Calculated properties

compound & symmetry & case & method & remark & result \\
\hline
Ir3CuAl4 & P4/mmm & on the lattice of Co3CuAl4 & r2SCAN & - & average distance from each atom to its closest neighbor 2.466 Å; Ir-site bond length averaged over the 8 nearest neighbours 2.492 Å \\
rhombohedral Sn$_{3}$TeSe$_{8}$ & R$\bar{3}$m & - & HSE06+D3(BJ) & - & incompressibility 37 GPa \\
Zr2PdSb3 & P-4m2 & - & HSE06 & - & cell volume per atom 22.2 Å3/atom \\
tetragonal intermetallic Zr$_{3}$NbPd$_{2}$ & P4/mmm & - & MACE-MPA-0 (machine-learned potential) & - & lowest Γ-point phonon frequency excluding acoustic modes (imaginary reported as negative) 64.59 cm-1 \\
trigonal barium manganese phosphide (BaMn$_{2}$P$_{2}$) & P$\bar{3}$m1 & - & r2SCAN & doubtful: it relaxed to a cell whose proportions differ from the given one's by over 8% & magnetic moment 1.95 μB/atom \\
tetragonal beryllium cadmium oxide (BeCdO$_{2}$) & I$\bar{4}$2d & - & HSE06 & - & calculated bandgap energy 2.91 eV \\
Sc2ZnGeO6 & R3 & +1.8% shear strain between [11-20] and [1-100] & r2SCAN & - & lowest Γ-point phonon frequency excluding acoustic modes (imaginary reported as negative) 105.1 cm-1; one-third of the trace of the high-frequency dielectric tensor 4.279; n$_{avg}$ (long-wavelength limit, mean over directions) 2.069 \\
CdIn4P4Se & R3m & - & LDA & - & cell volume per atom 25.4 Å3/atom \\
tetragonal chromium tungsten antimonide (Cr$_{3}$WSb$_{8}$) & P422 & - & LDA & doubtful: it includes the strain energy of another functional's geometry & ΔE$_{f}$ 0.28 eV per atom \\
rhombohedral sodium scandium bismuth oxide (NaScBi$_{2}$O$_{6}$) & R3 & -3% biaxial strain parallel to (0001) & r2SCAN & - & lattice strain perpendicular to the (0001) planes 3.392 % \\
GaNbO4 & F-43m & - & PBEsol & - & lowest Γ-point phonon frequency excluding acoustic modes (imaginary reported as negative) 24.24 cm-1; one-third of the trace of the high-frequency dielectric tensor 2.443; n$_{avg}$ (long-wavelength limit, mean over directions) 1.563; n$_{e}$ − n$_{o}$ 0.000 \\
indium mononitride (InN) & - & shear strain of +1.8% between the [1$\bar{1}$00] and [11$\bar{2}$0] directions & MS2 & - & strain energy per atom 0.892 meV per atom; shear stress component 1.012 GPa \\
orthorhombic intermetallic ScRhCoCd & Imm2 & - & HSE06 & - & DOS within ~0.4 eV of E$_{F}$ 0.547 states/eV per atom; spin polarization P close to the Fermi level -24.82 %; largest on-site spin moment 1.869 μ_B \\
V3Nb & P4/mmm & on the lattice of V3W & HISS+SOC & - & calculated bandgap energy 0.00 eV \\
monoclinic LaY$_{3}$Sb$_{2}$Se$_{2}$ & Pm & -1.5% biaxial strain parallel to (100) & r2SCAN & - & lowest Γ-point phonon frequency excluding acoustic modes (imaginary reported as negative) 66.74 cm-1 \\
tetragonal Be$_{2}$PbSiP$_{4}$ & I$\bar{4}$ & - & PBEsol & - & incompressibility 82 GPa \\
rhombohedral AlBP$_{2}$ & R3m & P = 1.5 GPa & PBEsol on HSE06 bands + SOC & doubtful & directionally averaged electron mobility at room temperature 548.4 cm² V⁻¹ s⁻¹; μ$_{e}$,ab (300 K) 476.9 cm² V⁻¹ s⁻¹; electron mobility μ$_{e}$ in the c direction at room temperature 691.5 cm² V⁻¹ s⁻¹; isotropically averaged hole mobility (T = 300 K) 320.1 cm² V⁻¹ s⁻¹; 300 K ab-plane hole mobility μ$_{h}$ 429.5 cm² V⁻¹ s⁻¹; out-of-plane (c-axis) hole mobility at room temperature 101.4 cm² V⁻¹ s⁻¹ \\
tetragonal cesium sodium sulfide (CsNaS) & P4/nmm & - & r2SCAN & - & calculated bandgap energy 3.08 eV \\
hexagonal Sr$_{3}$ZnGe$_{3}$Si$_{2}$ & P$\bar{6}$2m & - & PBEsol & - & ΔE$_{f}$ -0.33 eV per atom \\
chalcopyrite Ga$_{2}$AsSb & - & - & WC & doubtful: it includes the strain energy of another functional's geometry & ΔE$_{f}$ -0.21 eV per atom \\
tetragonal intermetallic HfTi$_{3}$Pd$_{2}$ & P4mm & - & PBEsol & - & cell volume per atom 16.4 Å3/atom \\
SrAg2Ga & R-3m & -1.6% uniaxial strain along [1-100] & HSE06 & - & lowest Γ-point phonon frequency excluding acoustic modes (imaginary reported as negative) 44.79 cm-1 \\
orthorhombic CsRbSbF$_{5}$ & Amm2 & +0.8% biaxial strain parallel to (100) & r2SCAN & - & distance from rubidium to the furthest atom in its first coordination sphere 3.465 Å; lattice strain perpendicular to the (100) planes -0.671 % \\
Sc2FeRu & P4/mmm & - & r2SCAN & doubtful: the cell and its end members may not have kept one structure & ScFe–ScRu mixing energy (Pm$\bar{3}$m endmembers as reference) -20.70 meV per atom \\